Simulation summary

ZrSi₃O₈ (space group Cmmm, no. 65) / PBEsol / softest optical mode frequency at q = 0 (negative if unstable): -79.34 cm⁻¹
PbZrSr₂O₆ (space group P4/mmm, no. 123) / WC / formation energy: -2.56 eV/atom
CrTiTl₄O₆ (space group C2/c, no. 15) / PBE+U / V/N: 16.1 Å³ per atom
Bi₂LaLi₃ (space group P3̄m1, no. 164), under biaxial strain of +1% in the (0001) plane / PBEsol / strain component in the direction normal to (0001): -0.537 %
BiAu₅ (space group R32, no. 155) / r2SCAN+D3(BJ) (remark: doubtful: it includes the strain energy of another functional's geometry) / formation energy: 0.08 eV/atom
GaAlNP (space group Pmm2), -2% biaxial strain in the (001) plane / PBEsol (remark: doubtful) / DOS within ~0.2 eV of EF: 0.081 states/eV per atom
Sr2HfTiO6 (space group Amm2) / PBEsol (remark: without LO-TO splitting) / maximum zone-center phonon frequency (no LO-TO splitting): 781 cm⁻¹
TiPbO₂Se (space group P4/mmm, no. 123) / SevenNet-l3i5 (machine-learned potential) / VRH shear modulus G: 50.62 GPa / Young's modulus E in the Hill approximation: 130.1 GPa / elastic stiffness constant C11: 264.6 GPa / elastic stiffness constant C12: 139.5 GPa / elastic stiffness constant C13: 34.55 GPa / elastic stiffness constant C33: 107.1 GPa
HfTiV4H8 (space group I-4) / PBE / V/N: 7.9 Å³ per atom
PbBaF₂Cl₂ (space group R3̄m, no. 166) / PBEsol (remark: doubtful) / harmonic mean of the directional hole effective masses: 3.140 m₀
GeSSe (space group P3m1, no. 156) / rVV10 / V/N: 22.2 Å³ per atom
KCsF₂ (space group R3̄m, no. 166), 2 GPa / PET-OMAD-S (machine-learned potential) / VRH shear modulus G: 15.66 GPa / Young's modulus E in the Hill approximation: 41.16 GPa / elastic stiffness constant C11: 56.17 GPa / elastic stiffness constant C12: 22.26 GPa / elastic stiffness constant C13: 30.89 GPa / elastic stiffness constant C33: 51.31 GPa